Simulation summary

DFT-PBEsol predicts that the Fe2 Pt1 Ta1(100) surface (I-4m2, tetragonal) (3.7 Å film) has a density of states within about 0.2 eV of the Fermi level of 1.333 states/eV per atom, a spin polarisation near the Fermi level of -30.60 % and a largest spin moment on one atom of 2.510 μB. DFT-r2SCAN predicts that a (100)-oriented film of Co1 Ni2 Ta1 (about 7 Å thick, with Mn for the outermost Co) has a density of states within about 0.2 eV of the Fermi level of 0.672 states/eV per atom, a spin polarisation near the Fermi level of 2.48 % and a largest spin moment on one atom of 4.105 μB. DFT-HSE06 gives the Au1 Cu1 In1 Y1(110) surface (F-43m, cubic) (9.5 Å film) a density of states within about 0.2 eV of the Fermi level of 0.464 states/eV per atom. DFT (LDA) gives Y2CoZn (P4/mmm) a density of states within about 0.2 eV of the Fermi level of 0.824 states/eV per atom, a mean Fermi velocity of 3.875 10⁵ m/s and a largest spin moment on one atom of 0.000 μB. DFT-HSE06 gives the Hf5 In1 Ru4(110) surface (P4/mmm, tetragonal) (9.0 Å film) a density of states within about 0.2 eV of the Fermi level of 0.466 states/eV per atom. DFT-PBEsol gives the Ge2 Rh5 Si1(100) surface (Pbam, orthorhombic) (8.1 Å film) a density of states within about 0.2 eV of the Fermi level of 0.780 states/eV per atom. OFR2 predicts that CrWCN (P3m1) has a density of states within about 0.2 eV of the Fermi level of 0.535 states/eV per atom and a mean Fermi velocity of 3.428 10⁵ m/s. PBEsol+D3(BJ) gives the Ga1 Mg1 Zn1(11-20) surface (P-6m2, hexagonal) (6.5 Å film) a density of states within about 0.2 eV of the Fermi level of 0.400 states/eV per atom. v2-sregTM predicts that the Sn1 Zr2(101) surface (I4/mcm, tetragonal) (10.9 Å film) has a density of states within about 0.2 eV of the Fermi level of 0.822 states/eV per atom. DFT-HSE06 gives the (110) surface of TiPtAu (I4mm) (4.7 Å film) a density of states within about 0.2 eV of the Fermi level of 0.471 states/eV per atom. DFT-r2SCAN gives the Ca1 Cd1 Pd1(001) surface (Pnma, orthorhombic) (8.4 Å film) (remark: doubtful) a density of states within about 0.2 eV of the Fermi level of 0.518 states/eV per atom. DFT-r2SCAN gives Au1 Pd3 Zn4 (P4/mmm, tetragonal) a density of states within about 0.2 eV of the Fermi level of 0.275 states/eV per atom.